| Formula | Space group | Theory | Result |
|---|---|---|---|
| YTaN2 | P63/mmc, no. 194 | HSE06 hybrid DFT | E_f -1.56 eV atom⁻¹ |
| TaNS | R-3m, no. 166 | r2SCAN+D3(BJ) | a 3.435 Å; c lattice constant 27.15 Å; mass per unit volume 8.152 g/cm³; mean nearest-neighbor separation 2.231 Å |